Calculations on ordered CaGa0.25Al0.75 [Pmm2, No. 25] with r2SCAN yield an average partial charge on calcium by Bader partitioning of 1.32 e, an average partial charge on gallium by Bader partitioning of -1.83 e and an average partial charge on aluminum by Bader partitioning of -1.14 e. With r2SCAN, we obtain for TiCo3Zn2 [Cmmm, No. 65] an average partial charge on titanium by Bader partitioning of 1.36 e, an average partial charge on cobalt by Bader partitioning of -0.48 e and an average partial charge on zinc by Bader partitioning of 0.04 e. Calculations on Sc4RhPt3 [P4/mmm, No. 123] with r2SCAN yield an average partial charge on scandium by Bader partitioning of 1.66 e, an average partial charge on rhodium by Bader partitioning of -1.41 e and an average partial charge on platinum by Bader partitioning of -1.74 e. With r²SCAN+rVV10, we obtain for ZnAu2I4 [I-42m, No. 121] an average partial charge on zinc by Bader partitioning of 0.80 e, an average partial charge on gold by Bader partitioning of 0.01 e and an average partial charge on iodine by Bader partitioning of -0.21 e. Calculations on BiAlO3 [R-3, No. 148] with r²SCAN+rVV10 yield an average partial charge on bismuth by Bader partitioning of 1.79 e, an average partial charge on aluminum by Bader partitioning of 2.59 e and an average partial charge on oxygen by Bader partitioning of -1.46 e. With r2SCAN, we obtain for Ni3PtN [Pm-3m] an average partial charge on nickel by Bader partitioning of 0.62 e, an average partial charge on platinum by Bader partitioning of -0.67 e and an average partial charge on nitrogen by Bader partitioning of -1.19 e. Calculations on NaLa4AuO8 [Cmmm] with r2SCAN yield an average partial charge on sodium by Bader partitioning of 0.87 e, an average partial charge on lanthanum by Bader partitioning of 2.12 e, an average partial charge on gold by Bader partitioning of 1.01 e and an average partial charge on oxygen by Bader partitioning of -1.29 e. Calculations on CaNb2F12 [C2, No. 5] with r²SCAN+rVV10 yield an average partial charge on calcium by Bader partitioning of 1.72 e, an average partial charge on niobium by Bader partitioning of 3.16 e and an average partial charge on fluorine by Bader partitioning of -0.67 e. With r2SCAN, we obtain for X2-Lu2SiO5 an average partial charge on lutetium by Bader partitioning of 2.25 e, an average partial charge on silicon by Bader partitioning of 3.31 e and an average partial charge on oxygen by Bader partitioning of -1.56 e. Calculations on Ti2VZnN [P4/mmm, No. 123] with r2SCAN yield an average partial charge on titanium by Bader partitioning of 1.29 e, an average partial charge on vanadium by Bader partitioning of 0.78 e, an average partial charge on zinc by Bader partitioning of -1.33 e and an average partial charge on nitrogen by Bader partitioning of -2.03 e. With r2SCAN, we obtain for HfNb3Sn2C2 [P3m1] an average partial charge on hafnium by Bader partitioning of 1.62 e, an average partial charge on niobium by Bader partitioning of 1.27 e, an average partial charge on tin by Bader partitioning of -0.74 e and an average partial charge on carbon by Bader partitioning of -1.97 e. Calculations on Pd3Pt4Sn [Pmma] with r2SCAN yield an average partial charge on palladium by Bader partitioning of 0.03 e, an average partial charge on platinum by Bader partitioning of -0.31 e and an average partial charge on tin by Bader partitioning of 1.16 e.